r²SCAN+U gives K2Cu3Ge5O14 (P-1) a bulk modulus B of 62 GPa.
r2SCAN meta-GGA predicts that LaPd4As2 (P42/mnm) has a formation energy per atom of -0.83 eV per atom.
r2SCAN meta-GGA gives La2NiIr2 (Cmce) a formation energy per atom of -0.65 eV per atom.
HSE06 hybrid DFT gives Zn3BeSe4 (P-43m) a calculated E_gap of 3.04 eV.
r2SCAN meta-GGA gives the (231) face of Ni4Si (I4/m) (nonmagnetic calculation) a work function φ of 4.96 eV.
r2SCAN meta-GGA predicts that Hf5Ge3 (P63/mcm) has a D_calc of 12.15 g cm⁻³, an atomisation energy per atom of 6.17 eV per atom and a DOS at EF of 0.37 per eV per atom.
r²SCAN+rVV10 predicts that the (001) surface of Sr3SiCl2 (Immm) has an E_vac − E_VBM of 1.80 eV.
r2SCAN meta-GGA gives Th2Pd2Bi (P4/mbm) a shear modulus G of 28 GPa and a Young's modulus of elasticity of 78 GPa.